{"compound": "sapphire (Al2O3)", "system": "Cl_O–Zr_Al center, charge 0, spin 1, about C1 symmetry, nucleus: Al with 5 O at 1.77 to 2.04 Å and 1 Cl at 2.11 Å, 4.0 Å from the atom with the most spin", "method": "r²SCAN on HSE06 geometries", "remark": "the ground state is unsure", "aluminum-27 nuclear quadrupole coupling eQV_zz/h [MHz]": -6.73, "spin density integrated over the atom's Voronoi cell [electrons]": 0.023}
{"compound": "wurtzite AlN", "system": "Li_Al–H_i center, charge 0, spin 1/2, about Cs symmetry, nucleus: Al with 4 N at 1.88 to 1.90 Å, 4.63 Å from the atom with the most spin, mean of 2 alike", "method": "DD-PBE0 on HSE06 geometries", "aluminum-27 nuclear quadrupole coupling eQV_zz/h [MHz]": -2.09, "spin density integrated over the atom's Voronoi cell [electrons]": 0.003}